DFT results

| Crystal | Space group | Theory | Result |
|---|---|---|---|
| tetragonal CsBa$_{2}$Mn$_{2}$H$_{11}$ | I4/mmm | DFT (r2SCAN) | theoretical band gap 0.00 eV |
| monoclinic Ba$_{2}$MgPt$_{2}$Sn$_{3}$ | Cm | DFT (r2SCAN) | interband ε2 (3 eV) 11; interband ε2 (5 eV) 5.8 |